Y3CoO6 (Cmc21), (010) surface, ending in 2 O over O and 3 Y; r2SCAN+U; computed Eg(surface) 1.56 eV